[MS-B86bl] Si8P7N [Cm] (remark: doubtful: it includes the strain energy of another functional's geometry): E_mix (ref. SiN and SiP, both Pnnm) = 75.19 meV/atom